DFT results

crystal, space group, case, theory, remark, result, observed
Zr5Pd6Sn9, "Pnna, No. 52", -, r2SCAN, -, volume 22.0 Å³ per atom, -
PtSi2 (1 1 1), "Fm-3m, No. 225", -, "PET-MAD, on structures that it relaxed and DFT didn't", "on (111), O next to Si, H to Pt", "barrier to splitting gaseous H2O by a learned potential, which relaxed the structures 0.40 eV; barrier to splitting adsorbed H2O by a learned potential, which relaxed the structures 0.50 eV; transition-state energy for splitting H2O by a learned potential, which relaxed the structures 0.40 eV", -
Mn, I-43m, -, r2SCAN, -, density 6.38 g/cm³; energy above competing phases 119 meV/atom; cohesive energy 3.11 eV/atom; states at Fermi level 0.92 per eV per atom, "density = 7.44 g/cm³ (alpha, 293 K), cohesive energy = 285 kJ/mol, or 2.95 eV per atom (sublimation enthalpy)"
La5AuTe4, "C2/m, No. 12", -, r2SCAN+rVV10, -, mean surface energy of the equilibrium shape 0.63 J/m²; share of the equilibrium shape on its main form of face 62 %; flatness of the equilibrium shape 1.13; elongation of the equilibrium shape 1.04; formation energy of a 5 nm particle -1.439 eV per atom, -
Er2ZrNi2, "P-1, No. 2", -, r2SCAN, -, energy of formation -0.34 eV per atom, -
SiB31P32, "P-43m, No. 215", interstitial H (H_i), r2SCAN+rVV10, -, binding energy of one added H atom -1.28 eV; volume that one added H atom takes up 3.8 Å³; change of the cell's net moment with one H atom added 0.00 μB, -
Ge3I4Br2, "Fdd2, No. 43", -, r2SCAN+rVV10, -, computed band gap 1.68 eV, -
Ca2PtGa3, "Cm, No. 8", -, r2SCAN, -, net moment 0.00 μB per atom, -
BiCuSI2, P3m1, (10-13) surface, r2SCAN+rVV10, -, surface energy 0.29 J/m², -
CuZn2CoS4, "I-42m, No. 121", -, r2SCAN, -, net moment 0.25 μB per atom, -
Cd14GeTe16, "Pmm2, No. 25", -, r2SCAN+rVV10, -, "lowest optical vibration at Γ 24 cm⁻¹; highest vibration at Γ, with the longitudinal shift 236 cm⁻¹", -
Tl2Ga4O9, "P3c1, No. 158", -, r2SCAN, -, density 8.47 g/cm³; energy above competing phases 68 meV/atom; cohesive energy 4.32 eV/atom, -
MgAl2O4, "P3m1, No. 156", -, r2SCAN, -, shear modulus 105 GPa; Young's modulus 267 GPa, "MgAl2O4 (Fd-3m): Young's modulus = 250 GPa (ceramic); MgAl2O4 (spinel, Fd-3m): shear modulus = 104 GPa (ceramic, hot-pressed, theoretically dense)"
BaCu2SiTe4, "P3_121, No. 152", -, r2SCAN, -, energy of formation -0.61 eV per atom, -
Ti3AlN (0 0 1), "Cmcm, No. 63", -, r2SCAN, -, surface energy 2.13 J/m², -
Sr2MgTeO6, C2/m, (011) surface, r2SCAN, -, surface energy 1.38 J/m², -
phenacite-type Li2MoO4, -, -, r2SCAN, -, shear modulus 18 GPa; Young's modulus 48 GPa, -
Sc3Zr4MoN8, "I4/mmm, No. 139", -, r2SCAN, -, volume 11.5 Å³ per atom, -
BaNiO3, "R-3m, No. 166", -, r2SCAN+U, -, energy of formation -1.76 eV per atom, -
CuMg2InTe4, "I-42m, No. 121", interstitial H (H_i), "the study of a defect (r2SCAN, against HSE06's band edges)", -, "defect's formation energy in mid-gap, under the growth that favours it 1.73 eV", -
Ni6Ge3Sb, "Amm2, No. 38", -, r2SCAN, -, volume 13.1 Å³ per atom, -
Cu3Ti2Nb2O12, "Pn-3, No. 201", -, r2SCAN+U, -, shear modulus 113 GPa; Young's modulus 292 GPa, -
Ba3Ga3PaGe2O14, P321, -, r2SCAN, -, shear modulus 36 GPa; Young's modulus 96 GPa, -
AgCu2SbTe4, "I-42m, No. 121", "neutral Cu monovacancy (V_Cu), μ_Cu at the Cu-rich limit", r2SCAN+rVV10, -, defect formation energy 0.25 eV, -